Computed values

bare Si0.5Ge0.5(100), with buckled dimers (p(2×2)), surface Si atom (bonded to Si and 2 Ge, and to Cl of the adsorbate; 0.6 Å below the adsorbate-free surface's top heavy atom) beside intact adsorbed Si2Cl6, coverage 0.82 per nm² | r2SCAN+rVV10 (remark: one random arrangement of the alloy; at best metastable, as a reacted form is lower) | Si-Si bond distance 2.35 Å | minimum Si–Ge bond length 2.39 Å | maximum Si–Ge bond length 2.51 Å | Si(surface)-Cl(adsorbate) bond distance 2.26 Å